{"formula": "AgRbSn2O3", "sg": "R-3m", "xc": "rSCAN", "electron band mass [m_e]": 1.56}
{"formula": "r-BN", "case": "under 4.5 GPa", "xc": "r²SCAN", "electron band mass [m_e]": 0.46}
{"formula": "tetragonal NbKO3", "case": "ε_biax = -1% in the (110) plane", "xc": "HSE", "electron band mass [m_e]": 0.42}
{"formula": "Sc3GaAl4N8", "sg": "Cm", "xc": "MS-B86bl", "electron band mass [m_e]": 0.33}